We ran DFT-PBE on ZnZrN2 (Ima2) and found that its electron effective mass is 0.88 electron masses.
When YScAl4N6 (Cm) is calculated with SCAN, the electron effective mass is 0.44 electron masses.
We ran vdW-DF-cx on SrCaHf2O6 (P4/mmm) and found that its electron effective mass is 0.48 electron masses.
When KBiTi2O6 (Fm-3m) (at 2 GPa) is calculated with revPBE, the electron effective mass is 0.29 electron masses.
We ran DFT-PBEsol on Na2Ta4O11 (R-3c) and found that its electron effective mass is 1.95 electron masses.
We ran DFT-PBE on MgZn2O3 (Cm) (+2% biaxial strain in the (001) plane, other dimensions held) and found that its electron effective mass is 0.21 electron masses.
We ran DFT (LDA) on cubic SrZrO3 and found that its electron effective mass is 0.46 electron masses.
We ran DFT (LDA) on tetragonal PbO and found that its electron effective mass is 0.25 electron masses.